| formula | space group | case | theory | remark | result |
|---|---|---|---|---|---|
| Pt3PdBi8(0001) slab | R-3, #148 | 11.7 Å slab | DFT-PBE | - | work function Φ 4.04 eV |
| ordered Sn0.25Si0.75 | P3m1, #156 | neutral Sn vacancy, 36-atom supercell | hybrid DFT (HSE06) | doubtful | total spin moment ms of the cell 0.000 μ_B |
| layered LiMoO2(11-20) slab | R-3m, #166 | 5.5 Å slab | revPBE | - | electron affinity (EA) 2.96 eV |
| Hf3ZrSe8 | P-3m1 | sheet, 2 layers | PBE+D3(BJ) | - | conduction-band effective mass 0.32 m0 |
| strontianite (SrCO3) | Pnma, #62 | (001)-oriented surface, 4.3 Å slab | DFT-PBE | - | mean nearest-neighbor separation 1.531 Å; distance between the top and bottom atomic planes of the slab 3.811 Å; minimum distance between any two atoms 1.296 Å |
| TiNbRu4Al2(10-10) slab | R-3m, #166 | 6.2 Å slab | DFT (r2SCAN) | doubtful: it includes the strain energy of another functional's geometry | γ_surf 2.96 J m-2 |
| WFeCo2P2(100) slab | Pmn2_1, #31 | 3.6 Å slab | DFT-PBEsol | - | γ_surf 2.52 J m-2 |
| Pt2Pd3(100) slab | C2/m, #12 | 12.1 Å slab | WC | doubtful: it includes the strain energy of another functional's geometry | γ_surf 2.03 J m-2 |